Computed values

WC (space group P$\bar{6}$m2), freestanding 2.41 nm thick membrane with (0001) surface orientation, made, 17 atomic layers thick, W-terminated top and bottom, current in the [1$\bar{1}$00] direction at 300 K | PBEsol + non-self-consistent spin-orbit coupling on rescaled r2SCAN geometries (remark: not checked against measurements) | ballistic conductance per width G/W at -0.2 eV relative to the Fermi level 12.9 G₀/nm | ballistic conductance per width G/W at -0.1 eV relative to the Fermi level 11.2 G₀/nm | ballistic conductance per width G/W at +0.1 eV relative to the Fermi level 9.94 G₀/nm | ballistic conductance per width G/W at +0.2 eV relative to the Fermi level 9.00 G₀/nm
Al$_3$Ti (space group I4/mmm), freestanding 1.14 nm thick membrane with (112) surface orientation, made, D022 structure, 5 atomic layers, 300 K, current along [1-10] | r²SCAN (remark: not checked against measurements; magnetic here, unlike the bulk, perhaps spuriously; functionals differ widely on its moments) | width-normalised Sharvin conductance G$_{Sh}$/W 4.72 G₀/nm | ballistic electrical conductance divided by cross-section area 0.320 ×10¹⁵ S/m² | ballistic conductance per unit area relative to bulk 0.648 | σ/σ$_{bulk}$ (same constant τ) 0.365 | majority-spin ballistic conductance fraction G$_{maj}$/(G$_{maj}$ + G$_{min}$) 45 %